LiAg (space group P4/mmm) by DFT (PBEsol) (remark: doubtful: the cell and its end members may not have kept one structure) => mixing energy relative to Li and Ag in the Fm-3m structure -182.8 meV per atom